Crystal & System & Theory & Remark & Result \\
\hline
amorphous mixed oxide of indium, gallium and zinc in the atomic proportions 1:3:6 & O atom (bonded to 1 Ga and 3 Zn; 3.64 Å from the defect) at an O vacancy holding one H (charge +1; as H on metal; the missing O was bonded to 1 Ga and 3 Zn; nearest metals Ga at 1.8 Å, Zn at 2.0 Å, Zn at 2.3 Å, Zn at 2.8 Å and Ga at 3.4 Å) & LAK on r²SCAN geometries & such values missed their lab check; a learned potential made the glass; the sign means little, as η is near 1 & C_Q (e²qQ/h) of ¹⁷O -1.96 MHz \\
amorphous In-Ga-Zn oxide (In:Ga:Zn = 3:1:1) & O atom (bonded to 3 In and 1 Zn at 1.95 to 2.28 Å), defect-free, quenched sample 6 & r²SCAN & such values missed their lab check; a learned potential made the glass & C_Q (e²qQ/h) of ¹⁷O 2.33 MHz; asymmetry parameter of the nuclear quadrupole interaction 0.22 \\
amorphous InGaO_x (In/Ga = 1/5) & O atom (bonded to 1 In and 2 Ga at 1.82 to 2.11 Å) (the lower in coupling of 2 such), pristine structure from quench run 6 & HSE06 on r²SCAN geometries & such values missed their lab check; a learned potential made the glass & C_Q (e²qQ/h) of ¹⁷O 4.81 MHz \\
amorphous mixed oxide of indium, gallium and zinc in the atomic proportions 3:2:1 & O atom (bonded to 3 Ga; 2.67 Å from the defect) at interstitial H (charge -1; as H on metal; nearest metals Ga at 1.6 Å, Zn at 1.8 Å, Ga at 2.9 Å, Ga at 3.2 Å and In at 3.4 Å) & LAK on r²SCAN geometries & such values missed their lab check; a learned potential made the glass; usually not the lowest form at this charge & C_Q (e²qQ/h) of ¹⁷O 5.93 MHz \\
amorphous mixed oxide of indium, gallium and zinc in the atomic proportions 2:3:1 & O atom (bonded to 1 In and 2 Ga; 2.56 Å from the defect) at an O vacancy with one H 2.9 Å away (charge -1; as H on metal; the missing O was bonded to 1 In and 2 Ga; the metals nearest to the vacant site are Ga at 1.4 Å, Ga at 1.6 Å, In at 2.2 Å, Ga at 2.8 Å and Ga at 3.5 Å) & HSE06 on r²SCAN geometries & such values missed their lab check; a learned potential made the glass; metals trap two of the electrons, and in HSE06 such forms are almost never as stable as charge +1 & C_Q (e²qQ/h) of ¹⁷O 4.54 MHz \\
amorphous GaZnO_x (Ga/Zn = 5/1) & O atom (bonded to 3 Ga; 2.85 Å from the defect) at an O vacancy holding one H (charge +1; as H on metal; the missing O was bonded to 3 Ga; nearest metals Ga at 1.7 Å, Ga at 2.7 Å, Ga at 2.8 Å, Ga at 3.1 Å and Ga at 3.4 Å) & LAK on r²SCAN geometries & such values missed their lab check; a learned potential made the glass & C_Q (e²qQ/h) of ¹⁷O 6.06 MHz \\
amorphous GaZnO_x (Ga/Zn = 1/1) & O atom (bonded to 2 Ga and 2 Zn; to 2 Ga and 1 Zn without the defect; 1.59 Å from the defect) at an O vacancy (charge +2; the missing O was bonded to 3 Ga; nearest metals Ga at 1.8 Å, Ga at 1.8 Å, Ga at 2.3 Å, Zn at 3.3 Å and Zn at 3.4 Å) & HSE06 on r²SCAN geometries & such values missed their lab check; a learned potential made the glass; includes a lasting rearrangement of the glass & C_Q (e²qQ/h) of ¹⁷O -3.26 MHz \\
amorphous In-Zn oxide (In:Zn = 1:5) & O atom (bonded to 1 In and 3 Zn; 2.84 Å from the defect) at interstitial H (charge +1; as a hydroxyl; nearest metals Zn at 2.2 Å, Zn at 2.4 Å, Zn at 2.5 Å, Zn at 2.6 Å and Zn at 3.0 Å) & r²SCAN & such values missed their lab check; a learned potential made the glass; includes a lasting rearrangement of the glass & C_Q (e²qQ/h) of ¹⁷O -1.76 MHz; asymmetry parameter of the nuclear quadrupole interaction 0.41 \\
amorphous Ga-Zn oxide (Ga:Zn = 2:1) & O atom (bonded to 1 Ga and 3 Zn; 3.72 Å from the defect) at interstitial H (charge +1; as a hydroxyl; nearest metals Ga at 2.4 Å, Ga at 2.4 Å, Ga at 2.6 Å, Ga at 2.9 Å and Ga at 2.9 Å) & r²SCAN & such values missed their lab check; a learned potential made the glass; includes a lasting rearrangement of the glass & C_Q (e²qQ/h) of ¹⁷O -1.73 MHz; asymmetry parameter of the nuclear quadrupole interaction 0.40 \\
amorphous InZnO_x (In/Zn = 1/2) & O atom (bonded to 1 In and 2 Zn at 1.90 to 2.07 Å), pristine structure from quench run 6 & HSE06 on r²SCAN geometries & such values missed their lab check; a learned potential made the glass & C_Q (e²qQ/h) of ¹⁷O 5.58 MHz \\
amorphous InZnO_x (In/Zn = 2/1) & O atom (neighbours Zn at 1.88 Å (which has 4 O), Zn at 2.01 Å (5 O), In at 2.12 Å (6 O); 2.95 Å from the defect) at an O vacancy (charge +2; the missing O was bonded to 2 In and 1 Zn; nearest metals In at 2.1 Å, Zn at 2.4 Å, In at 3.0 Å, Zn at 3.0 Å and In at 3.2 Å) & HSE06 on r²SCAN geometries & such values missed their lab check; a learned potential made the glass; includes a lasting rearrangement of the glass & C_Q (e²qQ/h) of ¹⁷O 4.61 MHz; asymmetry parameter of the nuclear quadrupole interaction 0.58 \\
amorphous InZnO_x (In/Zn = 5/1) & O atom (bonded to 3 In and 1 Zn; 3.36 Å from the defect) at an O vacancy with one H 2.8 Å away (charge -1; as H on metal; the missing O was bonded to 3 In; the metals nearest to the vacant site are In at 1.5 Å, In at 1.9 Å, In at 2.3 Å, In at 2.8 Å and In at 3.4 Å) & r²SCAN & such values missed their lab check; a learned potential made the glass; metals trap two of the electrons, and in HSE06 such forms are almost never as stable as charge +1; the sign means little, as η is near 1 & C_Q (e²qQ/h) of ¹⁷O -2.17 MHz; asymmetry parameter of the nuclear quadrupole interaction 0.90 \\
amorphous InGaO_x (In/Ga = 2/1) & O atom (bonded to 4 In; 3.98 Å from the defect) at interstitial H (charge -1; as a hydroxyl; nearest metals In at 2.5 Å, In at 2.7 Å, In at 2.7 Å, In at 2.7 Å and In at 2.8 Å) & HSE06 on r²SCAN geometries & such values missed their lab check; a learned potential made the glass; metals trap two of the electrons, and in HSE06 such forms are almost never as stable as charge +1; includes a lasting rearrangement of the glass & C_Q (e²qQ/h) of ¹⁷O 2.24 MHz \\
amorphous mixed oxide of indium, gallium and zinc in the atomic proportions 1:2:1 & O atom (bonded to 1 In, 1 Ga and 1 Zn; 2.92 Å from the defect) at an O vacancy holding one H (charge +1; as H on metal; the missing O was bonded to 2 Ga and 1 Zn; nearest metals Ga at 1.7 Å, Zn at 2.2 Å, Ga at 2.9 Å, Ga at 3.0 Å and Zn at 3.3 Å) & LAK on r²SCAN geometries & such values missed their lab check; a learned potential made the glass; includes a lasting rearrangement of the glass & C_Q (e²qQ/h) of ¹⁷O 4.72 MHz \\
amorphous mixed oxide of indium, gallium and zinc in the atomic proportions 1:4:1 & O atom (bonded to 2 Ga and 1 Zn; 3.55 Å from the defect) at interstitial H (charge -1; as a hydroxyl; nearest metals Zn at 2.4 Å, Ga at 2.4 Å, Ga at 2.4 Å, Ga at 2.5 Å and Ga at 2.7 Å) & HSE06 on r²SCAN geometries & such values missed their lab check; a learned potential made the glass; metals trap two of the electrons, and in HSE06 such forms are almost never as stable as charge +1; includes a lasting rearrangement of the glass & C_Q (e²qQ/h) of ¹⁷O 4.18 MHz \\
amorphous mixed oxide of indium, gallium and zinc in the atomic proportions 1:1:2 & O atom (bonded to 1 In, 1 Ga and 1 Zn; to 2 In, 1 Ga and 1 Zn without the defect; 2.63 Å from the defect) at an O vacancy with one H 3.1 Å away (charge -1; as H on metal; the missing O was bonded to 1 In, 1 Ga and 2 Zn; the metals nearest to the vacant site are In at 1.7 Å, In at 2.1 Å, Zn at 2.2 Å, Ga at 2.7 Å and Zn at 3.2 Å) & HSE06 on r²SCAN geometries & such values missed their lab check; a learned potential made the glass; metals trap two of the electrons, and in HSE06 such forms are almost never as stable as charge +1; includes a lasting rearrangement of the glass; the sign means little, as η is near 1 & C_Q (e²qQ/h) of ¹⁷O 3.69 MHz \\
amorphous In-Ga oxide (In:Ga = 1:2) & O atom (bonded to 1 In and 3 Ga at 1.88 to 2.39 Å), defect-free, quenched sample 3 & HSE06 on r²SCAN geometries & such values missed their lab check; a learned potential made the glass & C_Q (e²qQ/h) of ¹⁷O 2.70 MHz \\
amorphous GaZnO_x (Ga/Zn = 1/2) & O atom (bonded to 4 Zn at 1.90 to 2.03 Å), pristine structure from quench run 4 & r²SCAN & such values missed their lab check; a learned potential made the glass; the sign means little, as η is near 1 & C_Q (e²qQ/h) of ¹⁷O -2.21 MHz; asymmetry parameter of the nuclear quadrupole interaction 0.90 \\
amorphous mixed oxide of indium, gallium and zinc in the atomic proportions 10:1:1 & O atom (bonded to 3 In and 1 Ga at 1.85 to 2.31 Å), pristine structure from quench run 5 & HSE06 on r²SCAN geometries & such values missed their lab check; a learned potential made the glass & C_Q (e²qQ/h) of ¹⁷O -2.90 MHz \\
amorphous GaZnO_x (Ga/Zn = 1/5) & O atom (bonded to 1 Ga and 2 Zn; 2.67 Å from the defect) at an O vacancy (charge 0; the missing O was bonded to 2 Ga and 1 Zn; nearest metals Ga at 1.3 Å, Ga at 1.5 Å, Zn at 2.6 Å, Zn at 3.1 Å and Zn at 3.1 Å) & HSE06 on r²SCAN geometries & such values missed their lab check; a learned potential made the glass & C_Q (e²qQ/h) of ¹⁷O 2.47 MHz \\
amorphous InZnO_x (In/Zn = 1/1) & O atom (bonded to 3 In and 1 Zn; 3.96 Å from the defect) at interstitial H (charge +1; as a hydroxyl; nearest metals In at 2.6 Å, In at 2.6 Å, In at 2.8 Å, Zn at 2.9 Å and Zn at 3.1 Å) & r²SCAN & such values missed their lab check; a learned potential made the glass & C_Q (e²qQ/h) of ¹⁷O 2.66 MHz; asymmetry parameter of the nuclear quadrupole interaction 0.79 \\
amorphous mixed oxide of indium, gallium and zinc in the atomic proportions 2:1:2 & O atom (bonded to 2 In, 1 Ga and 1 Zn; 3.50 Å from the defect) at an O vacancy holding one H (charge -1; as H on metal; the missing O was bonded to 3 In and 1 Ga; nearest metals Ga at 1.8 Å, In at 2.2 Å, In at 2.4 Å, In at 2.5 Å and Ga at 3.4 Å) & LAK on r²SCAN geometries & such values missed their lab check; a learned potential made the glass; it may ionize in a larger cell; metals trap two of the electrons, and in HSE06 such forms are almost never as stable as charge +1 & C_Q (e²qQ/h) of ¹⁷O 1.57 MHz \\
amorphous mixed oxide of indium, gallium and zinc in the atomic proportions 2:1:1 & O atom (bonded to 1 In, 1 Ga and 1 Zn; 3.79 Å from the defect) at an O vacancy (charge +2; the missing O was bonded to 3 In and 1 Zn; nearest metals In at 2.2 Å, In at 2.4 Å, In at 2.4 Å, Zn at 2.9 Å and Ga at 3.5 Å) & r²SCAN & such values missed their lab check; a learned potential made the glass; includes a lasting rearrangement of the glass & C_Q (e²qQ/h) of ¹⁷O 4.44 MHz; asymmetry parameter of the nuclear quadrupole interaction 0.61 \\
amorphous In-Ga oxide (In:Ga = 1:1) & O atom (bonded to 3 Ga; 2.60 Å from the defect) at interstitial H (charge -1; as a hydroxyl; nearest metals In at 2.4 Å, Ga at 2.4 Å, Ga at 2.5 Å, Ga at 2.8 Å and Ga at 3.1 Å) & HSE06 on r²SCAN geometries & such values missed their lab check; a learned potential made the glass; it may ionize in a larger cell; metals trap two of the electrons, and in HSE06 such forms are almost never as stable as charge +1 & C_Q (e²qQ/h) of ¹⁷O 6.22 MHz \\